Compound	Space group	Case	Method	Remark	Result	experiment
AlMn	Pm3̄m	-1.6% biaxial strain in the (110) plane	DFT-LDA	-	V/N 11.7 Å^3/atom	-
alpha-Co	P6₃/mmc	-1% uniaxial strain along [1-100]	PBEsol+DMFT	-	calculated energy band gap 0.00 eV	unstrained Co (P63/mmc): band gap = 0 eV (a metal, no gap)
GaInP₂	R3m	-	RS-DDH	-	calculated energy band gap 1.52 eV	GaInP2 (phase not stated): band gap = 1.8 eV
ZnAlGaSe2STe	P1	-	PBEsol+U	-	effective mass of electrons 0.19 m_0	-
K₄Rb₄SeS₃	Pm	-	hybrid DFT (HSE06)	-	V/N 33.8 Å^3/atom	-
Cu2In2Sn	P-3m1	-	DFT-LDA	doubtful: it includes the strain energy of another functional's geometry	ΔEf 0.08 eV/atom	-
In2GaNSb2	P3m1	-	hybrid DFT (HSE06)	doubtful: it includes the strain energy of another functional's geometry	ΔEf 0.18 eV/atom	-
Lu₂ZnO₄	Fd3̄m	-	PET-OMat-S+D3(BJ) (machine-learned potential)	-	V/N 13.3 Å^3/atom	-
AlSr₂AsO₆	Fm3̄m	+2% uniaxial strain along [111], other dimensions held	hybrid DFT (HSE06)	-	calculated energy band gap 3.03 eV	-
NaIr2	Fd-3m	-	hybrid DFT (HSE06)	without LO-TO splitting	highest phonon wavenumber at q = 0 (without LO–TO splitting) 252 cm-1	-
B₄P₂AsSb	Amm2	at 7.5 GPa	DFT (r2SCAN)	-	unit-cell edge length a 3.317 Å; b-axis length 6.646 Å; unit cell dimension c 9.451 Å; ρ_calc 4.812 g/cm3; mean distance to the closest neighbouring atom 1.992 Å; shortest bond length from As to its first coordination sphere 2.045 Å	-
beta-HfBaP₂O₈	-	-	AM05	-	calculated energy band gap 4.48 eV	-
CdPbBr₂I₂	C2/m	-	PET-OMat-S+D3(BJ) (machine-learned potential)	-	VRH shear modulus G 6.91 GPa; modulus of elasticity (Hill average) 17.91 GPa; Poisson's ratio (Hill) 0.296	-
V₂TaTiGe₂	P4mm	-	hybrid DFT (HSE06)	-	calculated energy band gap 0.00 eV	-
Hf2TaSi6	C222	-	DFT (PBEsol)	-	electron-phonon resistivity at 300 K 13.4 uOhm cm	-
V₂HfO	Cmmm	-	AM05	-	magnetic moment per atom 0.00 μB per atom	-
Sn₂Zn₄Cd₃Mg₃	I4/mmm	-	hybrid DFT (HSE06)	-	ΔEf 0.00 eV/atom	-
Li₂RbSeCl	I4mm	on the lattice of CsLi2SeCl	RS-DDH	-	calculated energy band gap 4.83 eV	-
PdPt₃	I4/mmm	+3% biaxial strain in the (001) plane, other dimensions held	PET-OMAD-S (machine-learned potential)	-	energy relative to the unstrained structure 38.77 meV/atom; average in-plane stress (tensile positive) 13.23 GPa	-
AuCs₂Cl	Cmcm	-1.2% biaxial strain in the (001) plane	DFT (PBEsol)	-	energy relative to the unstrained structure 0.860 meV/atom; average in-plane stress (tensile positive) -0.291 GPa	-
Pt₂Nb₃	I4/mmm	-	hybrid DFT (HSE06)	-	electronic density of states near the Fermi level (within about 0.2 eV) 0.595 states/eV per atom	-
TlTa₂	I4/mmm	-	DFT (PBEsol)	-	electronic density of states near the Fermi level (within about 0.2 eV) 0.710 states/eV per atom; average band velocity magnitude at EF 3.936 10⁵ m/s	-
Nb₂TiBaO₈	P3̄m1	+1.5% uniaxial strain along [11-20]	DFT (PBEsol)	-	V/N 16.8 Å^3/atom	-
Sn₈Mg	I4/mmm	on the lattice of MgIn8	PET-OMat-S (machine-learned potential)	without LO-TO splitting	highest phonon wavenumber at q = 0 (without LO–TO splitting) 160 cm-1	-
InGa2AlP4	I-4	-	hybrid DFT (HSE06)	-	ρ_calc 3.887 g/cm3; mean distance to the closest neighbouring atom 2.390 Å; unit-cell edge length a 5.579 Å; unit cell dimension c 11.12 Å; avg. NN distance at the P site (4 neighbors) 2.415 Å	-
WRb₂O₂F₄	C2/m	on the lattice of K2WO2F4	r²SCAN+D3(BJ)	-	lowest zone-center optical phonon frequency (negative if imaginary) 81.67 cm-1; average electronic part of the relative permittivity 2.711; orientationally averaged refractive index in the long-wavelength limit 1.646	-
NaBeP	P-6m2	-	PET-OMAD-S (machine-learned potential)	-	lowest zone-center optical phonon frequency (negative if imaginary) 152.9 cm-1	-
Mg₃CdTe₄	Pmm2	-	SG4	-	lowest zone-center optical phonon frequency (negative if imaginary) 36.13 cm-1; average electronic part of the relative permittivity 6.276; orientationally averaged refractive index in the long-wavelength limit 2.505	-
BaS	P6₃/mmc	-	hybrid DFT (HSE06)	-	calculated energy band gap 2.88 eV	BaS (rock salt, Fm-3m): band gap = 3.78 eV (indirect)
Hf3Ti2In	Cmmm	at 3 GPa	WC	-	electronic density of states near the Fermi level (within about 0.2 eV) 1.231 states/eV per atom	-
Sn₂Ag₂CaBa	Imm2	-	DFT (r2SCAN)	without LO-TO splitting	highest phonon wavenumber at q = 0 (without LO–TO splitting) 160 cm-1	-
SrHfSi2O7	Cmcm	-	DFT (r2SCAN)	doubtful	orientationally averaged effective hole mass (harmonic average) 4.053 m_0	-